First-principles data

| crystal | system | theory | remark | Pt-H bond length, charge state -1 [Å] | harmonic Pt–H stretching wavenumber in charge state -1 [cm⁻¹] | anharmonically corrected Pt-H stretching frequency, q = -1 [cm⁻¹] | harmonic ν̃(Pt–D) for defect charge -1 [cm⁻¹] | anharmonic ν(Pt-D), q = -1 [cm⁻¹] |
|---|---|---|---|---|---|---|---|---|
| Pt on Si's site with added H near the interface of SiO2 on Si0.75Ge0.25(001) strained to Si | located in Si0.75Ge0.25, interface 1 at a distance of 3.4 Å | r2SCAN | one site in one model; this method missed its lab check | 1.623 | 1933 | 1830 | 1371 | 1319 |